According to r2SCAN, GdBi2 (space group P4/nmm) has a ρ of 10.28 g/cm³, a cohesive energy of 3.45 eV per atom and a total DOS at the Fermi energy of 0.545 per eV per atom.
At the r2SCAN level, CsTlTa2O6 (space group Imma) shows a cell volume per atom of 15.6 Å^3/atom.
At the r2SCAN, harmonic level, Ca2Al2(B2O5)(BO3)2 (space group P-1) shows a lowest zone-center optical phonon frequency from r2SCAN (imaginary modes shown as negative) of 96 cm-1, a highest Γ-point phonon frequency without LO-TO splitting (r2SCAN) of 1399 cm-1, a softest cell-doubling zone-boundary phonon in r2SCAN (imaginary frequencies given as negative) of 69 cm-1, a r2SCAN imaginary soft-mode frequency (most negative value, 0 if none) of 0 cm-1, a maximum phonon frequency (r2SCAN) of 1523 cm-1 and an average phonon frequency (r2SCAN) of 561 cm-1.
At the r2SCAN level, Y3CoIr2Sn3 (space group P-62m) shows a cell volume per atom of 20.4 Å^3/atom.
According to r2SCAN+rVV10, Tl2WSe4 (space group Pnma) has a G of 8 GPa and a modulus of elasticity in tension of 20 GPa.
At the r2SCAN+rVV10 level, Ni2SiS4 (space group P4/nmm) shows a cell volume per atom of 20.1 Å^3/atom.
According to r2SCAN, Ca2Pt (space group Pnma) has a ρ of 5.86 g/cm³, an energy relative to competing phases of 12 meV/atom, a cohesive energy of 4.09 eV per atom and a total DOS at the Fermi energy of 0.32 per eV per atom.
According to PBE, UFeSi (space group Pnma) has a net magnetic moment μ of 0.35 Bohr magnetons per atom.
According to r2SCAN, Nb3Ni12Rh8B6 (space group Fm-3m) has a calculated band-gap energy of 0.00 eV.
According to r2SCAN, Rb2HfOF4 (space group P4/mmm) has a heat of formation of -3.50 eV per atom.
At the r2SCAN+U level, NaU2O6 (space group R3) (remark: the magnetic order is undecided) shows a largest atom-resolved magnetic moment of 0.91 μ_B, a net magnetization of 0.08 T and an energy of the lowest non-ferromagnetic order relative to the ferromagnetic state of 0.0 meV per magnetic atom.
According to rev-vdW-DF2, PtGeBr6 (space group R-3) has a cell volume per atom of 30.5 Å^3/atom.
At the r2SCAN+U level, Tl2CuCoCl6 (space group I4/m) shows a heat of formation of -1.00 eV per atom.
According to r2SCAN, La8Bi3I8 (space group P-3m1) has a net magnetic moment μ of 0.10 Bohr magnetons per atom.
According to r2SCAN+rVV10, IrTe2Br (space group Pmma) has a net magnetic moment μ of 0.00 Bohr magnetons per atom.
At the r2SCAN+rVV10 level, Al2Si2O5(OH)4·H2O (space group P1) shows a ρ of 2.35 g/cm³, an energy relative to competing phases of 23 meV/atom and a cohesive energy of 5.22 eV per atom.